At the harmonic transition-state theory on r2SCAN+rVV10//rev-vdW-DF2 level, Ta(CH3)2(NH2)Cl2* → Ta(CH3)(NH2)Cl2* + CH3* on TaN(10-11) (ε phase, N-term.) (remark: the same calculation in rev-vdW-DF2 missed its lab check on barriers) shows a 300 °C reverse rate constant per site at unit coverages, log10(k/s⁻¹) of 2.5.
According to rev-vdW-DF2, solid B3S3Br3 (SMILES BrB1SB(Br)SB(Br)S1) (molecular crystal, space group P21/c, 4 formula units per primitive cell) (remark: this method missed its lab check on differences between like compounds; probably too high, as the crystal has no thermal expansion or disorder) has an entropy change from crystal to vapour at 298 K and a pressure of 1 bar of 189 J/(mol K).
At the r2SCAN ΔSCF on r2SCAN+rVV10 geometries level, a Cl atom (in ClF2; bonded to 2 F, and to O of the surface) of reacted ClF3 (split into ClF2 (on O and Zn) and F (on Zn)) on bare wurtzite ZnO(10-10) surface (at a coverage of 0.75/nm²) (remark: not checked against measurements; other products may be lower; less sure, as electrons probably drifted into a level that the hole pulls down; functionals disagree widely) shows a Cl 2p3/2 XPS peak shift in binding energy, referenced to Cl with 3 bonded F neighbours in ClF3 vapour of -4.27 eV and a Cl 2p3/2 BE shift due to final-state effects, referenced to Cl with 3 bonded F neighbors in ClF3 vapor of -3.63 eV.
At the HSE06-D3(BJ)//r2SCAN+rVV10 with a CCSD(T) cluster correction level, the etch step (*O)3Si(NH2) + HCl(g) → (*O)2SiCl(NH2) + *OH (HCl breaking the Si-O back bond) on hydroxylated α-cristobalite SiO2(101) (4.9 OH/nm², single silanols) (periodic slab with a lateral area of 1.63 nm²) (remark: not checked against measurements; a proton is already shared or passed in the adsorbed state) shows an adsorption energy E_ads before reaction (negative = exothermic) of -0.68 eV.
At the r2SCAN+rVV10 level, the reaction SiH2(g) + H* → SiH3* (insertion in a surface bond) at a surface N atom on H-covered GaN(000-1) (H on three top atoms in four, 1.05 nm² cell) (remark: not checked against measurements; a structure isn't fully relaxed) shows an E_ads before reaction (negative = bound) of -2.83 eV and an energy of reaction, from isolated reactants to product of -3.25 eV.
At the r2SCAN level, P-4m2 InAlP2 doped with 3.4×10^20 cm^-3 Si on P sites (1.56% substitution) (non-SOC calculation, ordered alloy host at its undoped r2SCAN lattice constants, periodic neutral impurity array) (remark: not checked against measurements) shows a Si-projected weight of the conduction-band edge of 0.3 % and a minority-minus-majority spin splitting of the conduction band minimum (CBM) of 0.006 eV.
According to HSE06 on r2SCAN geometries, an In atom (with a share of the trapped electrons; neighbours O at 2.04, 2.10, 2.12, 2.24 and 2.37 Å; nearest metal Ga at 3.12 Å; 2.25 Å from the defect) at an O vacancy (charge 0; the missing O was bonded to 2 In and 2 Ga; nearest metals Ga at 1.7 Å, In at 2.3 Å, Ga at 2.4 Å, In at 2.5 Å and Ga at 3.5 Å) in In-Ga-O in the amorphous phase (In:Ga at. ratio 3:1) (remark: such values missed their lab check, which had only other elements; a learned potential made the glass; the structure isn't a minimum in HSE06; it may ionize in a larger cell) has a ¹¹⁵In NQCC (C_Q) of -308 MHz and an EFG asymmetry parameter η of 0.38.
According to r2SCAN+rVV10, the removal of one surface atom as InO(g) on O-adsorbed InP(110) (θ = 24.5 O/nm², initially adsorbate-free surface) (lateral cell area of 1.47 nm²) (remark: not checked against measurements; a rebuilt layer, which a real surface needn't reach; an upper bound) has an energy cost of removal at the easiest site found, with any ligands abstracted from the surface of 6.08 eV.
According to LAK with a full core hole on r2SCAN geometries, the mean spectrum of 8 random O atoms in amorphous In-Zn oxide (In:Zn = 2:1) (defect-free, quenched sample 6, 1 eV broadening, energy scale calibrated to ZnO's measured peak) (remark: not checked against measurements; a learned potential made the glass) has a X-ray absorption cross-section σ at O K-edge peak 1 of 2 of 0.96 Mb and a peak absorption cross section at the oxygen K edge (2nd peak out of 2) of 0.74 Mb.
At the harmonic transition-state theory on RPBE//rev-vdW-DF2 level, the reaction Ir(MeCp)(cod)* → Ir(MeCp)* + cod* on Ir(211) precovered with 7.7 O per nm² (1.82 nm² cell, cod: 1,5-cyclooctadiene) (remark: DFT didn't follow the whole path; may be too fast, as any rise to the separated fragments isn't counted) shows a log10 of the probability of reaction per impinging gas molecule at 300 °C, provided the layer does not block it of -10.5.
At the r2SCAN+rVV10//rev-vdW-DF2 level, WOF4(ads) → WF4(ads) + O(ads) on WSi2(112) (tetragonal, Si termination, Cl precoverage 6.4 nm⁻²) (simulation cell of 1.24 nm² in the surface plane) (remark: the same calculation in rev-vdW-DF2 missed its lab check on clean surfaces' barriers; the layer has a lower arrangement that the search missed; the saddle has no imaginary mode on a rigid slab; the surface itself rearranges; may include a further rebuilding of the surface) shows an ETS relative to the gas-phase reactant of 1.19 eV.
At the DD-r2SCAN level, interstitial H next to interstitial O in 4H-SiC (space group P63mc) (net spin 1 μB at charge 0 and 0 μB at charge -1, in a metastable form at charge 0) (remark: one charge is never the lowest (negative U); such values missed their lab check) shows a structural relaxation energy of the q = 0 state from the atomic positions of the q = -1 state of 0.50 eV, a Huang–Rhys factor S for relaxation in charge state 0 from the geometry of charge state -1 of 6.1, an effective phonon energy ħΩ in charge state 0, along the 0/-1 configuration coordinate of 75 meV, a structural relaxation energy of the q = -1 state from the atomic positions of the q = 0 state of 0.70 eV, a Huang–Rhys factor S for relaxation in charge state -1 from the geometry of charge state 0 of 7.6 and an effective phonon energy ħΩ in charge state -1, along the 0/-1 configuration coordinate of 90 meV.
According to r2SCAN on HSE06 geometries, C on O's site next to Mg on Hf's site in monoclinic HfO2 (space group P21/c) (charge 0, spin 1, on the O site with 3 Hf at a mean 2.08 Å, about C1 symmetry, nucleus: Mg with 6 O at 1.99 to 2.31 Å and 1 C at 2.36 Å, part of the defect, 2.36 Å from the atom with the most spin) (remark: the ground state is unsure; the sign means little, as η is near 1) has a ²⁵Mg nuclear quadrupole coupling constant of 3.97 MHz.
At the RPBE on rescaled r2SCAN geometries level, a freestanding 0.59-nm-diameter nanowire oriented along the [2-1-10] direction of NbSi2 (space group P6222) (wire stoichiometry Nb3Si6, 9 atoms in the 1D unit cell) (remark: partly reconstructed from the ideal cut; functionals differ widely on its moments) shows a maximum atomic magnetic moment of 0.00 Bohr magnetons.
According to LAK ΔSCF on r2SCAN geometries, the O atom (of those within 4 Å) whose 1s level changes most at interstitial H (charge -1) in amorphous oxide with a metal composition of In:Ga:Zn = 2:1:2 (remark: not checked against measurements; a learned potential made the glass; without the cell's charged background, about 0.2 eV higher per unit of positive charge; some sites aren't minima in HSE06; some sites include a lasting rearrangement of the glass; most sites probably have a lower form) has an average O 1s BE shift for the 4 sites with 1 In and 3 Zn nearest neighbors (vs. the O mean in the defect-free film) of -0.42 eV.
At the r2SCAN-D4/SMD//B3LYP-D4 level, aqueous Si-N acid hydrolysis of SiF3-NHSiH3 (SiN cluster model) with H3O⁺ (no added explicit waters, c(etchant) = 1 mol dm⁻³, via an associative pathway) (remark: this method missed its lab check; with so few waters the barrier may be far off; ωB97M-V's Si-N barriers are far below those from measured etch rates) shows a maximum Gibbs energy rise from the reactants or any minimum to a later transition state at 25 °C of 89.7 kJ/mol and a decadic logarithm of the Eyring–Polanyi rate per bond in s⁻¹ at 25 °C with etchant at 1 mol dm⁻³ of -2.9.
At the HSE06 level, interstitial Ni in Ge4SeS3 (space group P-1) (chemically ordered alloy) (remark: a lower state may be missing; less sure for a partly filled d or f shell; a charge may not be stable; this method missed its lab check) shows a trap level Et − Ev (0/2-) of 1.41 eV and a trap depth Ec − Et (0/2-) of 0.23 eV.
According to PBEsol ΔSCF on r2SCAN+rVV10 geometries, a C atom (bonded to O and W, and to N of the surface; C-O 1.33 Å, C-W 2.22 Å, C-surface N 1.35 Å) of intact adsorbed W(CO)6 on bare, unpassivated (10-10) AlN (at a coverage of 1.08/nm²) (remark: its lab check passed, but had no case like this; at best metastable, as a reacted form is lower; a bond of the surface opens; less sure, as electrons probably drifted into a level that the hole pulls down) has an EB(C 1s) (adsorbate-free surface E_vac = 0, calibrated to one experimental line) of 290.97 eV.
At the rev-vdW-DF2 level, IrCl(CO)3_ad on the IrAl(110) facet terminated by both Al and Ir in the presence of 3.9 preadsorbed aluminum atoms per nm² (simulation cell of 1.02 nm² in the surface plane) (remark: an adsorbed state may be short-lived; it may split as it lands) shows a shortest interfacial Ir–Al bond, adsorbate Ir to surface Al of 2.65 Å, a shortest interfacial Cl–Al bond, adsorbate Cl to surface Al of 2.48 Å, a r_max(Ir–C), adsorbate-internal bonds of 1.96 Å, a r_max(C–O), adsorbate-internal bonds of 1.16 Å and a length of the Ir–Cl bond in the adsorbed state of 2.52 Å.
According to r2SCAN+rVV10, RuO4 on a chlorinated rutile TiO2(110) slab with 2.6 terminal and 2.6 bridging Cl per square nanometre (molecularly adsorbed at 0.87 per nm²) has an energy cost of deforming the surface to its adsorbed geometry of 0.12 eV, an adsorbate preparation energy of 0.04 eV, an interaction energy of adsorbate and substrate frozen in their adsorbed geometries of -1.35 eV, a nonlocal dispersion contribution to the adsorption energy of -0.46 eV, a ZPE change on adsorption of 0.03 eV and a maximum harmonic frequency of the adsorbate of 996 cm^-1.
At the DD-r2SCAN level, a Mn dopant on a Zn site in sphalerite (ZnS) (most stable configuration of each charge state) (remark: not checked against measurements) shows an isotropic elastic dipole in charge state 0 (positive for lattice expansion) of 2.6 eV.
At the PBE0-D3(BJ)/SMD//B3LYP-D4 level, the aqueous reaction S(O)2(OH)(OOH) + SiH4 → H2SO4 + SiH3(OH) (undissociated molecules at 1 mol/L in pure water, no explicit solvent) (remark: checked against only a few measurements) shows a free energy of reaction ΔGr (T = 25 °C) of -428.2 kJ/mol.
At the ωB97M-V without VV10//ωB97X-D3(BJ) level, gaseous CoCp(thf) (name: (cyclopentadienyl)(tetrahydrofuran)cobalt) (remark: not checked against measurements) shows a mean static electronic polarisability of 19.5 Å3.
At the DD-PBE0 on HSE06 geometries level, a vacancy on the Ga sublattice next to a Sn dopant on a Ga site in GaAs (charge 0, spin 1, about Cs symmetry, nucleus: Sn with 4 As at 2.58 to 2.61 Å, part of the defect, 5.93 Å from the atom with the most spin) (remark: probably depends on the cell's size; the isotropic part lacks core polarization) shows a ¹¹⁹Sn isotropic hyperfine parameter of -17.5 MHz and an axial component b of the tin-119 hyperfine tensor (A∥ = A_iso + 2b) of -5.01 MHz.
According to B3LYP-D4/C-PCM, the aqueous etch step in which water breaks the Si-O bond of the Al-silicate cluster SiF3-OAl(OH)2(H2O) with the aid of H3PO4 (plus 3 explicit H2O, etchant conc. 1 M, proceeding associatively) (remark: this method missed its lab check; the metal has fewer neighbors than in many solids, so may react far more easily than its film; the metal may hold too few waters; forms with a further bridge, which can be much lower, were left out) has a free energy rise between the two structures that determine the ωB97M-V barrier (25 °C) of 53.6 kJ/mol.
According to rev-vdW-DF2, the band of the symmetric Si-B stretch of BH2 bonded to two Si (one mode per cell) at the reacting site after the step B2H6(g) → BH3* + BH3(g) (at the two atoms of one dimer (bare Si and bare Si)) on 2×1-reconstructed (001) face of Si0.25Ge0.75 otherwise covered with hydrogen (lateral cell size 2.5 nm²) (remark: the product may have lower forms) has an avg. bond length (stretching bonds) of 2.072 Å.
According to r2SCAN+rVV10, NbN(100), initially unterminated, after 10.3 N/nm² were exchanged for 3 F each (lateral cell area of 0.78 nm²) (remark: a rebuilt layer, which a real surface needn't reach; the slab may be too thin) has a q_Nb from Bader analysis before modification, averaged over surface Nb that will bond to 1 added F of 1.86 e, a ⟨q_Bader⟩ after modification, surface Nb coordinated by 1 added F of 2.03 e, an initial mean bond distance to back-bonded N neighbours, intact bonds, for surface Nb that takes up 1 added F of 2.203 Å and a ⟨d(Nb–N)⟩ of the intact back bonds after modification for surface Nb bonded to 1 of the added F atoms of 2.193 Å.
At the r2SCAN level, an In atom (bonded to 6 O; 3.71 Å from the defect) at an O vacancy (charge +2; the missing O was bonded to 3 In; nearest metals In at 1.9 Å, In at 2.1 Å, In at 3.0 Å, In at 3.6 Å and In at 3.7 Å) in amorphous In-Zn oxide (In:Zn = 5:1) (remark: such values missed their lab check, which had only other elements; a learned potential made the glass; includes a lasting rearrangement of the glass) shows a ¹¹⁵In NQCC (C_Q) of 257 MHz and an EFG asymmetry parameter η of 0.42.
At the optB88-vdW//rev-vdW-DF2 level, H atom transfer from adsorbed CH2OH to the Al-terminated NiAl(100) surface, leaving CHOH* (remark: the same calculation in rev-vdW-DF2 missed its lab check) shows a transition-state energy relative to the adsorbed reactant of 1.51 eV.
According to optB88-vdW//rev-vdW-DF2, SiI2OCH(CH3)2(ads) → CH3CH(CH3)O(ads) + SiI2(ads) on C54-TiSi2(131), Si/Ti-terminated, Miller indices referred to axes a < b < c (remark: not checked against measurements) has a ΔE_rxn (species adsorbed separately) of -0.13 eV.
According to ωB97M-V//r2SCAN+rVV10, the reaction Sn* + 4 F* + 3 SiBr4(g) → Sn vacancy + SnFBr3(g) + 3 SiFBr3(g) at a top Sn atom (originally bonded to 5 O and 1 F) on fluorinated rutile SnO2(110) (9.3 F/nm²) (lateral cell area of 1.29 nm²) (remark: r2SCAN+rVV10 missed its lab check on which materials etch; sensitive to the slab's thickness) has an overall energy of reaction per atom etched of 2.65 eV.
According to r2SCAN, a Na dopant on a Mg site next to a F dopant on an O site in MgO (charge state 0) has a 4-atom average of the Mg net atomic charge (Bader) at 2.4 Å from the defect center of 1.67 e, a 4-atom average of the O net atomic charge (Bader) at 2.5 Å from the defect center of -1.65 e, a Bader partial charge q on one magnesium atom lying 3.2 Å from the defect center of 1.67 e, a Bader partial charge q on one oxygen atom lying 3.3 Å from the defect center of -1.65 e and a 4-atom average of the O net atomic charge (Bader) at 3.7 Å from the defect center of -1.67 e.